Crystal	Case	Theory	Remark	Hirshfeld charge on the Te atom [e]	Hirshfeld charge on the methyl ligand [e]	Hirshfeld charge on the methylamido ligand [e]	Hirshfeld spin population on the Te atom	Hirshfeld spin population on the methyl ligand	Hirshfeld spin population on the methylamido ligand
gaseous TeMe(NHMe)⁻	doublet, anion of: methyl(methylamido)tellurium	ωB97X-D3(BJ)	the ion is at best metastable	-0.38	-0.19	-0.43	0.47	0.03	0.50